Calculated properties

Task: estimate the r2SCAN shifted to the HSE06 gap result for Sr2PdHfO6 [P2_1/c].
Answer: refractive index along the b axis at 589 nm 2.40, index of refraction at 589 nm for light polarized 51° from the c-axis 2.41 and index of refraction at 15° to the a-axis for a wavelength of 589 nm 2.41

Task: estimate the r2SCAN meta-GGA result for Pt2AgZn2 [P4/mbm].
Answer: CIELAB lightness 81, CIE a* 3, colour coordinate b* 3 and chroma C* 5